Computed values

We ran ωB97X-D3(BJ) on gaseous Hf(SiH3)(OMe)3⁺ (doublet, cation of: trimethoxo(silyl)hafnium) and found that its Hf–Si distance is 2.996 Å, its Hf–O distance (center to ligand) is 1.891 Å, its O–Hf–O angle is 116 deg, its smallest ∠(O–Hf–Si) is 101 deg and its largest angle subtended at Hf by O and Si is 102 deg.